First-principles data

We ran r2SCAN + T-matrix and Boltzmann transport on an Y-on-Zn substitution in indium gallium zinc oxide in R3m (ordered structure, charge state +1, phonon-carrier scattering neglected, defect concentration 1×10²⁰ cm⁻³, directionally averaged) (remark: this method missed its lab check on dopants that give free carriers; the defect's scattering is probably a little low; the real, disordered material conducts heat much less well; probably a little high, from the phonon mesh) and found that its reduction of the lattice thermal conductivity at 300 K is 18 % and its added thermal resistivity at 300 K is 9.0 m K/kW.
When the reaction O-GaMe2* → O-Ga(CH2)* + CH4 (hydrogen transfer between ligands; following O-H* + GaMe3 → O-GaMe2* + CH4; the grafted Ga is bonded to one O and one OH of the surface) on α-cristobalite SiO2(101) with 4.9 Q3 silanols (single Si-OH) per nm² (1.63 nm² surface cell) is calculated with rev-vdW-DF2//r2SCAN+rVV10 (remark: not checked against measurements; a lower path may exist; other bonds change too), the reverse barrier (from the adsorbed products) is 4.04 eV.